* monoclinic Al6P3As2Sb (Cm, No. 8), neutral vacancy on the aluminum sublattice (site 1 of 6), 36-atom cell: DFT-PBEsol (remark: doubtful: the moment doesn't fit the electron count, so bands are partly filled on this k-mesh) net spin moment of the cell 0.667 μB, largest spin moment on one atom 0.081 μB
* tetragonal ordered CdS0.75Te0.25 (P-4m2, No. 115), neutral vacancy on the cadmium sublattice (next to 2 S and 2 Te), 32-atom cell: DFT-PBEsol (remark: doubtful: the moment doesn't fit the electron count, so bands are partly filled on this k-mesh) net spin moment of the cell 0.693 μB, largest spin moment on one atom 0.145 μB
* 2H-WSe2 (P63/mmc), Ni substituting for W, 1 in 18: PBEsol+SOC (remark: doubtful: the moment doesn't fit the electron count, so bands are partly filled on this k-mesh) net spin moment of the cell 3.008 μB, largest spin moment on one atom 0.820 μB, largest orbital moment on one atom, in size 0.013 μB
* KNiIrCl6 (P312), neutral H interstitial, 27-atom cell: HLE16 net spin moment of the cell 5.001 μB, largest spin moment on one atom 1.375 μB
* CsCdCl2Br (P4/mmm), S substituting for Cl, 1 in 12: WC net spin moment of the cell 1 μB, largest spin moment on one atom 0.791 μB
* wadsleyite-type Zn2SiO4, nickel at the silicon position, 1 in 4: r2SCAN+rVV10 net spin moment of the cell 4 μB, largest spin moment on one atom 1.956 μB
* rhombohedral Sn3Si4Ge7 (R3, No. 146), neutral vacancy on the germanium sublattice (site 2 of 3), 28-atom cell: DFT-PBEsol (remark: doubtful: a label or description may not fit the structure that was computed) net spin moment of the cell 0.239 μB, largest spin moment on one atom 0.034 μB
* Pb8S5Se3 (P-1), Bi substituting for Se (site 1 of 2), 1 in 6: hybrid DFT (HSE06) (remark: doubtful) net spin moment of the cell 0.000 μB, largest spin moment on one atom 0.000 μB
* monoclinic RbKAuSb (P21/m, No. 11), neutral vacancy on the potassium sublattice, 32-atom cell: DFT-PBEsol (remark: doubtful) net spin moment of the cell 0.252 μB
* monoclinic Li2Cu2TeO6 (C2/m, No. 12), neutral vacancy on the copper sublattice, 33-atom cell: optPBE-vdW net spin moment of the cell 0.999 μB, largest spin moment on one atom 0.526 μB
* tetragonal MgAl2O4 (I41/amd, No. 141), palladium at the magnesium position, 1 in 4: DD-r2SCANH net spin moment of the cell 2 μB, largest spin moment on one atom 1.376 μB
* CoAsO4 (Imma), Mo substituting for As, 1 in 4: DFT-PBEsol net spin moment of the cell 1 μB, largest spin moment on one atom 0.512 μB
* orthorhombic Ag3AsS4 (Pmn21, No. 31), rhenium at the arsenic position, 1 in 4: DFT-PBEsol net spin moment of the cell 1.925 μB
* phenacite-type Ge3N4, manganese at the germanium position, 1 in 18: DFT (r2SCAN) net spin moment of the cell 3 μB, largest spin moment on one atom 2.505 μB
* orthorhombic TiClI2 (Cmcm, No. 63), neutral vacancy on the iodine sublattice, 32-atom cell: r2SCAN+D3(BJ) (remark: doubtful) net spin moment of the cell 9 μB
* trigonal Ba3Y2MoO9 (P-3m1, No. 164), neutral vacancy on the oxygen sublattice (6-fold site), 30-atom cell: DFT-PBEsol net spin moment of the cell 2 μB, largest spin moment on one atom 0.386 μB